First-principles data

At the DFT-PBEsol level, the (010) surface of SnSi3 [Fmm2] (4.8 Å film, hydrogen-capped) shows a γ (relative to bulk and molecular H2) of 0.307 J/m2.

According to DFT-PBE, NaSSbSe [R3m] has an effective mass of electrons of 0.20 m0.